Within PET-OMAD-S+D3(BJ) (machine-learned potential), GeSi5N8 (space group Pm) is found to have a volume of 10.6 Å^3/atom.

Within MACE-MPA-0 (machine-learned potential), Ni2InSb (space group P21) (at 4 GPa) is found to have a volume of 16.1 Å^3/atom.

Within MACE-MPA-0+D3(BJ) (machine-learned potential), KAgBrI (space group R3m) (at a pressure of 1 GPa) is found to have a volume of 30.5 Å^3/atom.

Hf2SnGeO8 (space group Cmmm) (+1.5% isotropic strain within the (010) plane) was studied in DFT-PBEsol, where its volume equals 11.9 Å^3/atom.

HfSiCSn (space group P3m1) was studied in DFT (LDA), where its volume equals 17.2 Å^3/atom.

Within DFT (LDA), ordered HgSe0.5Te0.5 (space group P3m1) (remark: doubtful) is found to have a volume of 30.6 Å^3/atom.

Pt2Ge (space group P6_3/mmc) (at a pressure of 6 GPa) was studied in DFT-PBEsol, where its volume equals 14.8 Å^3/atom.

2H-WTe2 was studied in DFT (LDA), where its volume equals 24.2 Å^3/atom.